At the LDA level, perovskite SrTiO3 ((111) film at 0% biaxial strain, space group P-1, pseudocubic axes a ≤ b ≤ c) (remark: not checked against measurements; functionals disagree on whether it's polar; omits the quantum motion that keeps real SrTiO3 non-polar) shows a P_ion (formal charges) of 0.0 μC/cm². At the HSE06 level, a nitrogen interstitial in Si (charge 0, spin 1/2, about Cs symmetry, nucleus: Si with 1 N at 1.78 Å and 4 Si at 2.33 to 2.65 Å, 2.65 Å from the atom with the most spin) (remark: rough, as it's sensitive to the k-mesh; the isotropic part lacks core polarization) shows a smallest-magnitude principal value of the ²⁹Si hyperfine tensor of -12.3 MHz, an intermediate-magnitude principal value of the ²⁹Si hyperfine tensor of -14.6 MHz and a largest-magnitude principal value of the ²⁹Si hyperfine tensor of -18.7 MHz. At the r2SCAN level, an O atom (bonded to 1 In, 1 Ga and 1 Zn; 2.98 Å from the defect) at an O vacancy (charge 0; the missing O was bonded to 1 In, 2 Ga and 1 Zn; nearest metals Ga at 1.6 Å, In at 1.7 Å, Ga at 2.1 Å, Zn at 2.5 Å and Zn at 3.6 Å) in amorphous In-Ga-Zn oxide (In:Ga:Zn = 1:2:1) (remark: not checked against measurements; a learned potential made the glass; with the core hole its sign may differ) shows an initial-state O 1s core-level binding energy shift relative to the O average in the defect-free film of -0.42 eV and an initial-state O 1s core-level binding energy shift relative to the same atom in the defect-free structure of -0.37 eV. At the transition-state theory on r²SCAN+rVV10 level, an isolated Co adatom on Mo(110) under 3% biaxial tensile strain (remark: not checked against measurements; functionals disagree on its spin) shows an adatom hop rate per path along the easy diffusion direction at 25 °C of 260000 s⁻¹, an adatom hop rate per path along the easy diffusion direction at 100 °C of 6.7e+06 s⁻¹, an adatom hop rate per path along the easy diffusion direction at 250 °C of 2.7e+08 s⁻¹ and an adatom hop rate per path along the easy diffusion direction at 400 °C of 2.1e+09 s⁻¹. At the LDA level, Mg/O co-doped AlN (4.17% Mg on metal sites, 4.17% O on anion sites) constrained to the flat-layered hexagonal geometry (stress-free, Al46Mg2N46O2 SQS supercell, one configuration) (remark: not checked against measurements) shows an energy difference from the wurtzite phase, E − E_wurtzite of 158.8 meV per formula unit. At the HSE06 level, silicon incorporated on the oxygen sublattice in O2Zr [P42/nmc] (remark: this charge state isn't settled) shows a d_min(Si–O), q = +6 of 1.72 Å, a distance of the Si atom from the lattice site, charge +6 of 2.51 Å, a d_min(Si–O), q = +4 of 1.68 Å, a distance of the Si atom from the lattice site, charge +4 of 1.83 Å, a d_min(Si–Zr), q = -2 of 2.44 Å and a distance of the Si atom from the lattice site, charge -2 of 0.56 Å. According to RPBE on r²SCAN+rVV10 geometries, one Li atom on free-standing monolayer 1H-MoS2 with O in place of both S atoms of one column (remark: not checked against measurements; assumes that the spin changes freely) has a penetration barrier through the sheet from the landing site of 5.41 eV. According to harmonic transition-state theory on r²SCAN+rVV10//rev-vdW-DF2, c-[C(CH2)CHCHCHCH]* + O* → c-[C(CH)CHCHCHCH]* + OH* on Ru(0001) (remark: the same calculation in rev-vdW-DF2 missed its lab check on barriers) has a log10 of the site-normalized forward rate constant in s⁻¹ at unit coverages, 200 °C of -4.6, a log10 of the site-normalized forward rate constant in s⁻¹ at unit coverages, 300 °C of -1.5, a log10 of the site-normalized forward rate constant in s⁻¹ at unit coverages, 400 °C of 0.7 and a log10 of the reverse reaction rate per site in s⁻¹ at unit coverages and 300 °C of 5.4. At the ωB97M-V//ωB97X-D3(BJ) level, the gas-phase dissociation GaCl2(SMe) → GaCl2 + SMe (remark: not checked against measurements) shows a bond dissociation energy (BDE) at 0 K of 3.24 eV. According to ωB97M-V//ωB97X-D3(BJ), the gas-phase electron-impact dissociative ionization CoF2Cl + e⁻ → Cl⁺ + CoF2 + 2e⁻ (remark: not checked against measurements) has a thermochemical threshold Eth(0 K) of 14.86 eV. According to optB88-vdW//r²SCAN+rVV10, (diethylamino)trimethylsilane adsorbed on bare Cu(111) (0.88 nm² cell) (remark: not checked against measurements) has a molecular adsorption energy (negative if bound) of -0.87 eV. According to harmonic transition-state theory on optB88-vdW//rev-vdW-DF2, the reaction Ir(MeCp)* + O* → Ir(cyclo[C(CH2)CHCHCHCH])* + OH* on Ir(211) (remark: the same calculation in rev-vdW-DF2 missed its lab check on barriers) has a log10 of the site-normalized forward rate constant in s⁻¹ at unit coverages, 200 °C of 1.3, a log10 of the site-normalized forward rate constant in s⁻¹ at unit coverages, 300 °C of 3.2, a log10 of the site-normalized forward rate constant in s⁻¹ at unit coverages, 400 °C of 4.6 and a log10 of the reverse reaction rate per site in s⁻¹ at unit coverages and 300 °C of -0.4. At the harmonic transition-state theory on r²SCAN+rVV10//rev-vdW-DF2 level, the reaction Ti(N(CH3)2)2Cp(NH)* → Ti(HN(CH3)2)(N(CH3)2)CpN* on N/Ti-terminated TiN(100) (remark: the same calculation in rev-vdW-DF2 missed its lab check on barriers; a much lower path may exist) shows a log10 k_fwd (s⁻¹) at 200 °C of -8.2, a log10 k_fwd (s⁻¹) at 300 °C of -4.1, a log10 k_fwd (s⁻¹) at 400 °C of -1.1 and a log10(k_−1/s⁻¹), reverse step, T = 300 °C of 5.9. At the scalar-relativistic r²SCAN level, a pair of neutral Ne and Sr atoms in vacuum (spin-polarized (unrestricted), lowest state found) shows an expectation value of S² at a separation of 1.1 Å of 0.00, an expectation value of S² at a separation of 1.2 Å of 0.00, an expectation value of S² at a separation of 1.3 Å of 0.00, an expectation value of S² at a separation of 1.4 Å of 0.00, an expectation value of S² at a separation of 1.5 Å of 0.00 and an expectation value of S² at a separation of 1.6 Å of 0.00. At the HSE06 on r²SCAN geometries level, an O atom (bonded to 1 In and 2 Ga at 1.81 to 2.14 Å) in amorphous InGaZnO4 of low density (5.24 g/cm³) (defect-free, quenched sample 2) (remark: such values missed their lab check; a learned potential made the glass) shows a ¹⁷O quadrupolar coupling constant C_Q of 5.42 MHz. At the scalar-relativistic r²SCAN level, a pair of neutral Sc and Zn atoms in vacuum (spin-polarized (unrestricted), lowest state found) shows an expectation value of S² at a separation of 1.1 Å of 3.77, an expectation value of S² at a separation of 1.2 Å of 3.77, an expectation value of S² at a separation of 1.3 Å of 3.76, an expectation value of S² at a separation of 1.4 Å of 3.76, an expectation value of S² at a separation of 1.5 Å of 3.76 and an expectation value of S² at a separation of 1.6 Å of 3.75. According to r²SCAN + Landauer transport, the Os2Al3-type Ru2Al3(110) / Cl (8 atoms/nm²) / Os2Al3-type Ru2Al3(110) stack (stacking from bottom to top, close-packed rows parallel) (remark: this method missed its lab check on sharp joins of pure metals; an idealized interface) has a Sharvin-corrected specific resistance of 3.94 fΩ m², a mean electron reflection probability of 66.9 % and a Landauer G/A of 0.1699 ×10¹⁵ S/m². At the r²SCAN+rVV10 level, Ca-substituted m-phase ZrO2 (P21/c) with a Ca cation fraction of 3.12% and a compensating O-vacancy fraction of 1.56% (εxx = εyy = +1% referred to the polar phase's (001) plane, this phase's own lowest-energy orientation, one SQS realization, Zr31CaO63) shows an ECN(Ca) of 5.9, an average length of bonds to Ca of 2.284 Å, an ECN(Zr) of 6.7, an average length of bonds to Zr of 2.146 Å, an ECN(O) of 3.4 and an average length of bonds to O of 2.149 Å. At the r2SCAN level, a lithium interstitial in beta-Ga2O3 [C2/m] (charge +1, atom: Ga with 6 O at 1.88 to 2.13 Å and 1 Li at 2.30 Å, 2.3 Å from the defect) shows a ground-state Bader charge of Ga of 1.97 e and a Δq_Bader(Ga) relative to the pristine bulk of -0.03 e. At the r2SCAN level, O_i near the a-HfO2/a-In3GaZn2O8 interface (5.8 Å into the amorphous In3GaZn2O8 from interface 2, bonded to 1 O at charge +2, bonded to 1 Ga + 2 In + 1 Zn at charge -2) (remark: one site in one model; includes a wider rearrangement of the stack; the defect moves or rebonds away from this site; not converged with the cell's size; the same calculation in HSE06 missed its lab check) shows an effective correlation energy U (negative for negative-U behavior), charge state +1 of -0.16 eV. At the PBE0-D3(BJ) level, gaseous Rh(dmap)3 (dmap: 1-dimethylamino-2-propoxo) shows a permanent electric dipole moment of 6.91 D, a highest occupied molecular orbital eigenvalue, ε_HOMO of -5.04 eV, a computed ΔE_HOMO-LUMO of 4.60 eV, a vibrational zero-point energy of 1372.1 kJ/mol, a standard molar entropy S°_m(298 K) of 677 J/(mol K) and a harmonic frequency of the strongest IR band of 3019 cm^-1. According to transition-state theory on optB88-vdW//r²SCAN+rVV10, WCl5 adsorbed on a full inhibitor layer of (dimethylamino)trimethylsilane (bound by SiMe3(NMe2) + H* → SiC3H9* + C2H7N; 2.8 per nm²), less one molecule per cell, on amorphous SiO2 film surface with an areal OH density of 4.1/nm² (1.45 nm² supercell, gas pressure 10 Pa) (remark: not checked against measurements; one patch of a glass that a learned potential made; the slab has a lower form; with estimated vibrations) has a log10 θeq of the intact molecule at 400 °C, neglecting reactions of -6.8. According to scalar-relativistic r²SCAN, a pair of neutral Rh and Te atoms in vacuum (spin-polarized (unrestricted), lowest state found) has a number of excess majority-spin electrons at a distance of 1.6 Å of 1, a number of excess majority-spin electrons at a distance of 1.8 Å of 1, a number of excess majority-spin electrons at a distance of 2 Å of 3 and a number of excess majority-spin electrons at a distance of 2.2 Å of 3. At the r²SCAN+rVV10 level, anatase TiO2 co-doped with 1 Be and 2 Ta on Ti sites per 8 formula units (relaxed to zero stress, lowest-energy configuration sampled, SG P1, axes as in ideal anatase, a ≤ b) (remark: not checked against measurements; the cell is polar, so this may be a frozen ferroelectric's response; includes local shifts around the defects) shows a P_ion (formal charges) of 10.2 μC/cm². According to PBEsol on r²SCAN geometries, dissolved Ru in MoP [P-6m2] (rich limits set by the pure elements or spontaneous vacancies, ignoring other compounds) (remark: the same calculation in r2SCAN missed its lab check; this route is in doubt) has an equilibrium activation energy for diffusion by the Mo vacancy mechanism, relative to its most stable site (Mo-rich limit) of 6.31 eV, an equilibrium Ea for P-vacancy-assisted diffusion from the ground-state site, Mo-rich of 5.00 eV, an equilibrium Ea for Mo-vacancy-assisted diffusion from the ground-state site, P-rich of 4.79 eV and an equilibrium activation energy for diffusion by the P vacancy mechanism, relative to its most stable site (P-rich limit) of 9.57 eV. According to RPBE//rev-vdW-DF2, atomically adsorbed molybdenum on the Si termination of tetragonal MoSi2(112) after preadsorption of 7.3 Si atoms per nm² (lateral cell area: 1.24 nm²) (remark: the same calculation in rev-vdW-DF2 missed its lab check on clean surfaces; the search may have missed a lower arrangement of the layer) has a formation energy with respect to Mo(s) of -0.10 eV and a change in adsorption energy relative to the clean surface (positive = weaker binding) of -0.57 eV. According to rev-vdW-DF2, Ti on Zr's site in free-standing monolayer 1T-ZrSe2 (remark: a lower bound, as the guest's own compounds aren't counted; not checked against measurements) has a neutral defect formation energy under Zr-rich conditions, with μ_Ti referenced to hcp Ti of 0.85 eV and a neutral defect formation energy under Se-rich conditions, with μ_Ti referenced to hcp Ti of -3.05 eV. According to PBEsol, the band of the symmetric N-C stretch of CH3 bonded to N (mixed with the rock of CH3 bonded to N; one mode per cell) at the reacting site after the step SiMe3(NMe2) → SiMe3* + NMe2* on adsorbate-free (-111) face of monoclinic-phase HfO2 (A_cell = 1.3 nm²) (remark: such values missed their lab check in r2SCAN+rVV10; the product may have lower forms) has a harmonic frequency ω of 890 cm^-1. According to CCSD(T) with measured sublimation enthalpies and rev-vdW-DF2's formation energy of the solid, the formation of solid NiSi2 from gaseous Ni(CH2CHCH2)2 and Si2H6 with release of 2 CH3CHCH2(g) and 2 H2(g) has a heat of reaction at 298 K (ΔH) of -3.18 eV. At the r²SCAN+rVV10//rev-vdW-DF2 level, the reaction CH2C* → CHC* + H* on Al/Co-terminated CoAl(110) (remark: the same calculation in rev-vdW-DF2 missed its lab check; the slab's lower magnetic state isn't used) shows an activation energy from the adsorbed reactant of 0.91 eV. At the HSE06 + one-dimensional multiphonon theory level, a silver interstitial in 4H-CSi (total magnetic moment 1 μB for q = 0 and 0 μB for q = -1, metastable configuration at q = -1) (remark: one charge is never the lowest (negative U); such values missed their lab check badly, and real capture can be far faster) shows an electron-capture cross section of the 0 charge state at 300 K, direct multiphonon process of 9.3e-15 cm², an electron-capture cross section of the 0 charge state at 150 K, direct multiphonon process of 1.2e-14 cm², an electron-capture cross section of the 0 charge state at 450 K, direct multiphonon process of 7.9e-15 cm², a direct multiphonon electron capture coefficient at 300 K for the defect in charge state 0 of 1.8e-07 cm³/s and a local Arrhenius activation energy of the electron-capture cross-section σn at about 300 K, trap charge 0 before capture of -0.01 eV. According to PBE0-D3(BJ)//ωB97X-D3(BJ), the gas-phase dissociative electron attachment e⁻ + ZnMe(StBu) → ZnMe⁻ + StBu (remark: not checked against measurements) has a thermochemical threshold Eth(0 K) of 2.65 eV.